First-principles data

crystal; symmetry; system; theory; remark; result; measured
6H-ZnS; -; -; PBEsol; -; orientationally averaged effective hole mass (harmonic average) 0.388 m_0; ZnS (phase not stated): hole mass 0.58 m_e
C2N2Te; Cmce; at 1.5 GPa; r2SCAN+D3(BJ); -; orientationally averaged effective hole mass (harmonic average) 1.015 m_0; -
Zr2SOH2Br2; Pm; -; rev-vdW-DF2; -; "orientationally averaged effective hole mass (harmonic average) 0.996 m_0; Voigt–Reuss–Hill shear modulus 25.22 GPa; VRH Young's modulus 63.43 GPa; median energy of optical excitations 5.379 eV; ν_H 0.258"; -
Na2AgTlF6; R3; -; TPSS; doubtful; orientationally averaged effective hole mass (harmonic average) 6.405 m_0; -
Ca2BiI; R-3m; -; LDA; -; "orientationally averaged effective hole mass (harmonic average) 0.337 m_0; Voigt–Reuss–Hill shear modulus 17.76 GPa; VRH Young's modulus 44.69 GPa; elastic stiffness c11 57.32 GPa; elastic stiffness c12 19.34 GPa"; -
chalcopyrite MgSiP2; I-42d; -4.5% uniaxial strain along [110], other dimensions held; PBEsol; -; "orientationally averaged effective hole mass (harmonic average) 0.352 m_0; elastic strain energy 17.06 meV atom⁻¹; applied uniaxial stress (σ > 0 for tension) -5.891 GPa"; -
Ga4P3As; R3m; -; r2SCAN+D3(BJ); -; orientationally averaged effective hole mass (harmonic average) 0.211 m_0; -
TiMnIrSn; F-43m; -; MVS; -; orientationally averaged effective hole mass (harmonic average) 0.315 m_0; -
monoclinic Ga2S3; Cc; +1.12% shear strain between [001] and [010]; GLLB-SC; -; orientationally averaged effective hole mass (harmonic average) 0.912 m_0; -
SnPb7Se4Te4; Pm; -; rev-vdW-DF2; doubtful; orientationally averaged effective hole mass (harmonic average) 0.104 m_0; -
C24H16; P21; at 2 GPa; rVV10; doubtful; orientationally averaged effective hole mass (harmonic average) 2.259 m_0; -
SrZrSe3; Pnma; -0.5% uniaxial strain along [001]; r2SCAN; -; "orientationally averaged effective hole mass (harmonic average) 0.386 m_0; elastic strain energy 0.123 meV atom⁻¹; applied uniaxial stress (σ > 0 for tension) -0.292 GPa"; -
ZrTiFe2Ir2Al2; P-4m2; -; revTPSS; -; orientationally averaged effective hole mass (harmonic average) 0.286 m_0; -
In2Si2O7; P21/m; +1.5% uniaxial strain along [100]; PBEsol; doubtful; orientationally averaged effective hole mass (harmonic average) 3.787 m_0; -
LiAcFeH6; P3m1; -; r2SCAN; doubtful; orientationally averaged effective hole mass (harmonic average) 7.096 m_0; -
YAgSeTe; R-3m; on the lattice of LaAgSeTe; PBEsol; -; orientationally averaged effective hole mass (harmonic average) 0.727 m_0; -
Pt5PdS12; C2/m; -0.8% uniaxial strain along [100]; r2SCAN+D3(BJ); doubtful; orientationally averaged effective hole mass (harmonic average) 0.970 m_0; -
beta-SnSe; Cmcm; -1.5% biaxial strain in the (001) plane; rVV10; -; "orientationally averaged effective hole mass (harmonic average) 0.085 m_0; elastic strain energy 2.386 meV atom⁻¹; mean in-plane stress (negative in compression) -0.925 GPa"; unstrained SnSe (orthorhombic, Pnma): hole mass 0.15 m_e (density-of-states)
BeMnS2; I-42d; at 4.5 GPa; LAK; -; "orientationally averaged effective hole mass (harmonic average) 1.996 m_0; highest spin magnetic moment among all atomic sites 4.305 μB; median energy of optical excitations 7.492 eV"; -
MgAg2SiTe4; I-42m; -1.5% uniaxial strain along [110]; PBEsol; -; "orientationally averaged effective hole mass (harmonic average) 0.200 m_0; elastic strain energy 0.878 meV atom⁻¹; applied uniaxial stress (σ > 0 for tension) -0.608 GPa"; -
Sr4CaS5; I4/mmm; -; r2SCAN; -; "orientationally averaged effective hole mass (harmonic average) 0.562 m_0; Voigt–Reuss–Hill shear modulus 36.23 GPa; VRH Young's modulus 88.74 GPa; elastic stiffness c11 99.25 GPa; elastic stiffness c12 42.13 GPa"; -
cubic perovskite LiTaO3; -; -; LDA; doubtful; orientationally averaged effective hole mass (harmonic average) 1.627 m_0; -
Ti2SSe3; P21/m; -; HSE06; -; orientationally averaged effective hole mass (harmonic average) 0.446 m_0; -
wurtzite CdSe; P63mc; -; optB88-vdW; -; orientationally averaged effective hole mass (harmonic average) 0.154 m_0; hole mass 0.6 m_e
Rb2CdPbTe4; I-42m; -; r2SCAN; -; "orientationally averaged effective hole mass (harmonic average) 0.750 m_0; Voigt–Reuss–Hill shear modulus 9.15 GPa; VRH Young's modulus 23.21 GPa; elastic stiffness c11 29.03 GPa; elastic stiffness c12 10.29 GPa"; -
PbGe2Se2Te; P3m1; -; SCAN; doubtful; orientationally averaged effective hole mass (harmonic average) 0.243 m_0; -
SrMg4O5; C2/m; -; PBEsol; -; orientationally averaged effective hole mass (harmonic average) 0.905 m_0; -
C7H8S; P21; -; rVV10; -; orientationally averaged effective hole mass (harmonic average) 6.352 m_0; -
LiInGeSe4; I-4; -; GAM; -; orientationally averaged effective hole mass (harmonic average) 0.481 m_0; -
Mg3SiS2F6; P-3m1; -; MS0; -; orientationally averaged effective hole mass (harmonic average) 1.037 m_0; -
V2OH2F2; C2/c; +2.4% shear strain between [010] and [001]; PBEsol; doubtful; orientationally averaged effective hole mass (harmonic average) 5.223 m_0; -
CuAlTe2; I-42d; -2.25% uniaxial strain along [001], other dimensions held; GLLB-SC; -; orientationally averaged effective hole mass (harmonic average) 0.318 m_0; -